compound & space group & case & method & calculated energy gap [eV] & observed \\
\hline
MnAl2VS5 & Pm & - & HSE06 & 1.68 & - \\
Tl2RaGeTe4 & P21/c & - & HSE06 & 1.58 & - \\
Cu$_2$O & Pn$\bar{3}$m, cubic & no spin & r2SCAN+rVV10 & 0.81 & Cu2O (cuprite, Pn-3m): band gap = 2.1 eV \\
NbAgCs$_2$Se$_4$ & Fddd, orthorhombic & - & HSEsol & 2.25 & - \\
MgZrAs2Se6 & R3 & - & r2SCAN+rVV10 & 0.92 & - \\
Ta$_{10}$Cu$_9$F$_{60}$ & P$\bar{1}$, triclinic & - & r2SCAN+U & 0.00 & - \\
NbBi$_3$O$_3$ & P2$_1$, monoclinic & no spin & r2SCAN+rVV10 & 0.00 & - \\
SrBeI4 & I41/a & - & HSE06 & 4.14 & - \\
CrNb3Se8 & P-3m1 & - & r2SCAN+rVV10 & 0.00 & - \\
AuCu$_3$Cs$_4$Te$_{14}$Se$_2$ & P1, triclinic & - & DD-r2SCANH with spin-orbit coupling & 0.79 & - \\
RuZnAg$_2$O$_4$ & C2/m, monoclinic & - & r2SCAN & 0.00 & - \\
CoSrO$_2$F & P$\bar{1}$, triclinic & no spin & r2SCAN+U & 2.26 & - \\